First-principles data

We ran rev-vdW-DF2 on r²SCAN+rVV10 geometries on the reaction Si-O + H2 → Si-H + H-O of one molecule with one Si-O bond in amorphous silicon oxycarbide with 9% C and no H (modelled as Si42C10O64) (at one 1.67 Å bond picked for a low transition state, with the attacked Si bonded to 4 O, and the leaving O to 2 Si at an angle of 158° to the bond) (remark: not checked against measurements; the glass is a bond-switching model) and found that its energy of the molecule beside the bond before it reacts (relative to the free gas and the empty glass) is -0.12 eV.

When the reaction Si-O + NH3 → Si-NH2 + H-O of one molecule with one Si-O bond in amorphous Si4O5N2 (at one 1.61 Å bond picked as typical, with the attacked Si bonded to 3 O and 1 N, and the leaving O to 2 Si at an angle of 131° to the bond) is calculated with rev-vdW-DF2 on r²SCAN+rVV10 geometries (remark: not checked against measurements; a learned potential made the glass), the energy of the molecule beside the bond before it reacts (relative to the free gas and the empty glass) is 0.27 eV.

We ran PBE0-D3(BJ) on r²SCAN+rVV10 geometries on the reaction Si-Si + H2O → Si-OH + H-Si of one molecule with one Si-Si bond in hydrogenated amorphous silicon carbide (SiC:H) with 42% H (modelled as Si40C44H60) (at one 2.49 Å bond picked for a low product, with the attacked Si bonded to 1 H, 2 C and 1 Si, and the leaving Si to 3 C and 1 Si at angles of 98°, 107° and 135° to the bond) (remark: not checked against measurements; the glass is a bond-switching model) and found that its energy of the molecule beside the bond before it reacts (relative to the free gas and the empty glass) is -0.21 eV.

When the reaction Si-H + HBr → Si-Br + H2 of one molecule with one Si-H bond in hydrogenated a-SiCN containing 39 atom % H (Si36N22C28H54 supercell) (at one 1.5 Å bond picked as typical, with the attacked Si bonded to 1 H, 1 N and 2 C, and the leaving H to 1 Si) is calculated with PBE0-D3(BJ) on r²SCAN+rVV10 geometries (remark: not checked against measurements; the glass is a bond-switching model), the energy of the molecule beside the bond before it reacts (relative to the free gas and the empty glass) is -0.54 eV.

We ran r²SCAN+rVV10 on the reaction Si-O + H2 → Si-H + H-O of one molecule with one Si-O bond in vitreous Si2N2O (at one 1.64 Å bond picked as typical, with the attacked Si bonded to 1 O and 3 N, and the leaving O to 2 Si at an angle of 157° to the bond) (remark: not checked against measurements; a learned potential made the glass) and found that its energy of the molecule beside the bond before it reacts (relative to the free gas and the empty glass) is 0.06 eV.

When the reaction Si-O + HCl → Si-Cl + H-O of one molecule with one Si-O bond in porous low-k organosilicate glass (SiCOH) with two methyl groups per three Si atoms (simulated as Si27C18O45H54) (at one 1.64 Å bond picked for a low transition state, with the attacked Si bonded to 3 O and 1 C, and the leaving O to 2 Si at an angle of 133° to the bond) is calculated with r²SCAN+rVV10 (remark: not checked against measurements; the glass is a bond-switching model), the energy of the molecule beside the bond before it reacts (relative to the free gas and the empty glass) is -0.42 eV.

When the reaction Si-H + NH3 → Si-NH2 + H2 of one molecule with one Si-H bond in SiN:H (amorphous, H content 20 at.%, model Si44N62H26) (at one 1.48 Å bond picked for a low transition state, with the attacked Si bonded to H at 1.48, N at 1.78, N at 1.81 and N at 1.82 Å, and the leaving H to 1 Si) is calculated with rev-vdW-DF2 on r²SCAN+rVV10 geometries (remark: not checked against measurements; the glass is a bond-switching model), the energy of the molecule beside the bond before it reacts (relative to the free gas and the empty glass) is -0.64 eV.

When the reaction Si-O + HCl → Si-Cl + H-O of one molecule with one Si-O bond in vitreous SiO2 (at one 1.62 Å bond picked as typical, with the attacked Si bonded to 4 O, and the leaving O to 2 Si at an angle of 142° to the bond) is calculated with rev-vdW-DF2 on r²SCAN+rVV10 geometries (remark: not checked against measurements; a learned potential made the glass), the energy of the molecule beside the bond before it reacts (relative to the free gas and the empty glass) is -0.27 eV.

We ran PBE0-D3(BJ) on r²SCAN+rVV10 geometries on the reaction Hf-O + H2O → Hf-OH + H-O of one molecule with one Hf-O bond in vitreous HfO2 (at one 2.08 Å bond picked for a low transition state, with the attacked Hf bonded to 6 O, and the leaving O to 3 Hf at angles of 106° and 147° to the bond) (remark: not checked against measurements; a learned potential made the glass; other bonds change too; the search is unsure in glasses with a metal) and found that its energy of the molecule beside the bond before it reacts (relative to the free gas and the empty glass) is -1.20 eV.

When the reaction Si-OH + H2 → Si-H + H2O of one molecule with one Si-OH bond in amorphous SiO2 with one OH group per six Si atoms (Si36O75H6 model) (at one 1.62 Å bond picked as typical, with the attacked Si bonded to 4 O, and the leaving O to 1 H and 1 Si at an angle of 116° to the bond) is calculated with rev-vdW-DF2 on r²SCAN+rVV10 geometries (remark: not checked against measurements; the glass is a bond-switching model), the energy of the molecule beside the bond before it reacts (relative to the free gas and the empty glass) is 0.12 eV.

When the reaction Si-O + H2O → Si-OH + H-O of one molecule with one Si-O bond in amorphous SiOₓ with x = 1.5 (modelled as Si44O66) (at one 1.64 Å bond picked for a low transition state, with the attacked Si bonded to 3 O and 1 Si, and the leaving O to 2 Si at an angle of 141° to the bond) is calculated with rev-vdW-DF2 on r²SCAN+rVV10 geometries (remark: not checked against measurements; the glass is a bond-switching model), the energy of the molecule beside the bond before it reacts (relative to the free gas and the empty glass) is -0.36 eV.

When the reaction Hf-O + H2O → Hf-OH + H-O of one molecule with one Hf-O bond in vitreous HfSiO4 (at one 2.07 Å bond picked as typical, with the attacked Hf bonded to 6 O, and the leaving O to 3 Hf at angles of 98° and 138° to the bond) is calculated with PBE0-D3(BJ) on r²SCAN+rVV10 geometries (remark: not checked against measurements; a learned potential made the glass; other bonds change too; the search is unsure in glasses with a metal), the energy of the molecule beside the bond before it reacts (relative to the free gas and the empty glass) is -1.12 eV.